crystal & case & method & remark & energy of mixing from BN and BP as such sheets [meV/atom] \\
\hline
B2PN & 2D sheet & GFN1-xTB (tight binding) & doubtful: the cell and its end members may not have kept one structure & 374.6 \\